Simulation summary

Within RPBE ΔSCF on r²SCAN+rVV10 geometries, a surface Ru atom (bonded to 9 Ru, and to 2 O of the adsorbate; 1.3 Å below the adsorbate-free surface's top heavy atom) beside intact adsorbed RuO4 on Ru(0001)-(2×2) with 0.25 ML of O in hcp sites (θ = 0.99 nm⁻²) (remark: its lab check passed, but had no case like this; partly dissociated, with a bond stretched by over 18%; at best metastable, as a reacted form is lower) is found to have a binding energy of the Ru 3d5/2 photoemission line (zero at the Fermi level, calibrated using one measured line) of 279.87 eV and a Ru 3d5/2 chemical shift referenced to the substrate's own Ru 3d5/2 line of -0.13 eV.
A surface Ru atom (bonded to 6 Al and 4 Ru, and to O of the adsorbate; level with the adsorbate-free surface's top heavy atom) beside intact adsorbed MoOCl4 on bare RuAl(110) surface (θ = 1.00 nm⁻²) was studied in r²SCAN ΔSCF on r²SCAN+rVV10 geometries (remark: its lab check passed, but had no case like this; its calibration, in a metal, may not carry over; at best metastable, as a reacted form is lower), where its binding energy of the Ru 3d5/2 photoemission line (zero at the Fermi level, calibrated using one measured line) equals 278.53 eV.